Crystal, System, Method, Remark, Barrier to hop into a neighbouring Pd vacancy [eV]
Ag on Pd's site in amorphous Pd80Si20, mean over sites, DFT (r2SCAN), not checked against measurements; a learned potential made the glass; only 2 sites gave a value; sites were chosen for an easy hop of the host's atom, 0.23